* Ca₂Ba₂SbAsO [I4mm, tetragonal]: r²SCAN+rVV10 mean on site force constant (Ba) 66 N/m, mean on site force constant (Ca) 90 N/m, mean on site force constant (Sb) 83 N/m, mean on site force constant (As) 64 N/m, mean on site force constant (O) 85 N/m
* half-Heusler GaLiSi: r²SCAN+SOC (remark: The undoped crystal's own electrons and holes change the coefficient by 10 μV/K or more up to 10¹⁹ per cm³ at 600 K and up to 10²⁰ at 900 K, and the second set's often at heavier doping and lower temperature too. Those values hang on the gap, and on giving electrons and holes the same relaxation time. r2SCAN usually makes a gap too narrow. HSE06 gives these bands a gap of 0.54 eV) undoped conductivity over relaxation time (300 K) 0.013 ×10¹⁸ per Ω m s, undoped conductivity over relaxation time (600 K) 0.70 ×10¹⁸ per Ω m s, undoped conductivity over relaxation time (900 K) 3.3 ×10¹⁸ per Ω m s
* Sr6SeS5 [C2/m]: r²SCAN+rVV10 rms displacement along one axis at 298 K (Sr) 0.092 Å, rms displacement along one axis at 298 K (Se) 0.091 Å, rms displacement along one axis at 298 K (S) 0.093 Å
* NiBiB₃O₇ [Aem2, orthorhombic]: r²SCAN+U spontaneous polarisation 40.9 μC/cm², switching barrier upper bound 20.2 meV/atom, polar well depth upper bound 20.2 meV/atom, ideal switching field upper bound 13.4 MV/cm, non-polar reference's energy above the crystal 20.2 meV/atom